{"formula": "SrGeP₂", "sg": "No. 122", "xc": "SevenNet-0+D3(BJ) (machine-learned potential)", "remark": "doubtful: it relaxed to a cell whose proportions differ from the given one's by over 8%", "formation energy [eV per atom]": -0.61}
{"formula": "YCd₂AsO₆", "sg": "No. 146", "xc": "AM05", "remark": "doubtful: it includes the strain energy of another functional's geometry", "formation energy [eV per atom]": -1.70}